Calculated properties

isolated Ru adatom on Ru(0001) with 0.25 ML of Zr substituted into the surface layer
functional: r2SCAN+rVV10
remark: this method missed its lab check on metal adatoms; the added element's arrangement is assumed
adatom adsorption energy E_ads (gas-phase atom as zero, negative if bound): -5.831 eV

isolated W adatom on Rh(111)
functional: GGA-PBEsol
remark: the same calculation in r2SCAN+rVV10 missed its lab check on metal adatoms
adatom adsorption energy E_ads (gas-phase atom as zero, negative if bound): -7.266 eV

isolated Ti adatom on W(110)
functional: RPBE
remark: the same calculation in r2SCAN+rVV10 missed its lab check on metal adatoms
adatom adsorption energy E_ads (gas-phase atom as zero, negative if bound): -5.001 eV

lone Mo adatom on the Ni-alloyed Ta(110) surface, with Ni in 25% of top-layer sites
functional: GGA-PBEsol
remark: the same calculation in r2SCAN+rVV10 missed its lab check on metal adatoms; the added element's arrangement is assumed
adatom adsorption energy E_ads (gas-phase atom as zero, negative if bound): -5.963 eV

isolated Cu adatom on Cu(111) with 0.25 ML of Ga substituted into the surface layer
functional: GGA-PBEsol
remark: the same calculation in r2SCAN+rVV10 missed its lab check on metal adatoms; the added element's arrangement is assumed
adatom adsorption energy E_ads (gas-phase atom as zero, negative if bound): -3.013 eV

isolated Sb adatom on Ag(111)
functional: GGA-PBEsol
remark: not checked against measurements
adatom adsorption energy E_ads (gas-phase atom as zero, negative if bound): -2.991 eV

isolated Cr adatom on Co(0001)
functional: RPBE
remark: the same calculation in r2SCAN+rVV10 missed its lab check on metal adatoms; functionals disagree on its spin
adatom adsorption energy E_ads (gas-phase atom as zero, negative if bound): -2.384 eV

a single Mo adatom on Si(111), with one F on each top Si atom
functional: rev-vdW-DF2
remark: the same calculation in r2SCAN+rVV10 missed its lab check on metal adatoms; the adatom is metastable, as it's lower once it enters or rearranges the surface; functionals disagree on its spin; an idealized termination
adatom adsorption energy E_ads (gas-phase atom as zero, negative if bound): -2.682 eV